DFT results

* Mg2ZnBN3 (space group P6_3/mmc): DFT-LDA directionally averaged hole effective mass (harmonic mean) 0.436 m₀
* dicobalt nitride (Co2N) (space group Pnnm), +2.4% biaxial strain in the (001) plane: rev-vdW-DF2 density of electronic states g(E) within roughly 0.2 eV on either side of the Fermi level 0.915 states/eV per atom, strain energy 11.17 meV/atom, average in-plane stress (tensile positive) 8.081 GPa
* Sc4CS2 (space group Cmmm): r²SCAN density of electronic states g(E) within roughly 0.2 eV on either side of the Fermi level 0.472 states/eV per atom
* orthorhombic cesium lead tribromide, +1.6% uniaxial strain along [001]: vdW-DF3-opt2 strain energy 0.596 meV/atom, stress along the uniaxial loading direction (positive for tension) 0.324 GPa
* BaMgTe2 (space group Pnma): PBEsol+D3 directionally averaged hole effective mass (harmonic mean) 0.487 m₀
* half-Heusler ZrRuTe: GGA-PBEsol C44 64.25 GPa, Voigt-Reuss-Hill Poisson ratio ν_VRH 0.313, vL (polycrystal) 5.290 km/s, transverse elastic wave velocity in the polycrystal 2.761 km/s, elastic Debye temperature θD 337.2 K
* mercury oxide (HgO) (space group R3m), on the lattice of CdO: PBEsol+D3(BJ) density of electronic states g(E) within roughly 0.2 eV on either side of the Fermi level 0.111 states/eV per atom
* ZrTa2Ru3 (space group P4/mmm): GGA-PBEsol cell volume per atom 16 A^3/atom
* Mg2Cd2Se3S (space group Pmm2): r²SCAN average high-frequency dielectric constant 7.152, n∞ (orientational average) 2.674
* KNa2P (space group Fm-3m): SevenNet-l3i5+D3(BJ) (machine-learned potential) cell volume per atom 22 A^3/atom
* Fe4SbAs (space group Imma): optB88-vdW density of electronic states g(E) within roughly 0.4 eV on either side of the Fermi level 0.878 states/eV per atom, spin polarization ratio near the Fermi energy -24.89 %, maximum local spin moment 2.622 μ_B
* La3Y3InGa2Ge3 (space group C2), +3% biaxial strain in the (001) plane: PET-OMat-S (machine-learned potential) strain energy 17.77 meV/atom, average in-plane stress (tensile positive) 3.426 GPa